Simulation summary

When Hf2ZrRh6Ga3 in Immm, #71 is calculated with r²SCAN+SOC, the formation energy is -1.0 eV/atom. When LuCoPO in P4/nmm, #129 (biaxially strained by +0.75% in the (001) plane) is calculated with r2SCAN, the volume is 14 Å³/atom. We ran LDA on CrN in P-6m2, #187 and found that its computed band gap is 0.0 eV. We ran MS1 on Cs4AuAgAs2 in C2/m, #12 and found that its computed smallest direct gap is 1.284 eV. We ran HSE06 on orthorhombic KNbO3 (shear strain of +3.38% between the [001] and [100] directions) and found that its computed band gap is 3.5 eV. When AgMg2GaSe4 in I-42m, #121 is calculated with PET-OMat-S (machine-learned potential), the formation energy is -0.8 eV/atom. When Al2B in P-3m1, #164 (in the Al2C lattice) is calculated with rVV10, the lowest optical phonon at the zone centre (negative if imaginary) is 265.2 cm⁻¹. When IrRu in Pmma, #51 is calculated with OFR2, the volume is 14 Å³/atom. When BaCaPd2Al4 in Amm2, #38 is calculated with r2SCAN, the lattice constant a is 7.467 Å, the lattice constant b is 4.261 Å, the density is 4.574 g/cm³ and the mean distance to the nearest neighbour is 2.673 Å. When KGeF3 in P21/m, #11 is calculated with SevenNet-l3i5+D3(BJ) (machine-learned potential), the bulk modulus is 16 GPa. When Mg2CdTe2Se in Cmc21, #36 is calculated with r2SCAN, the density is 4.309 g/cm³, the mean distance to the nearest neighbour is 2.666 Å, the lattice constant a is 13.45 Å, the lattice constant b is 7.759 Å, the lattice constant c is 7.318 Å and the mean distance from Te to its 4 nearest neighbours is 2.806 Å. We ran PBEsol on NaMgAsO4 in I-4, #82 and found that its electron effective mass is 0.49 m_e.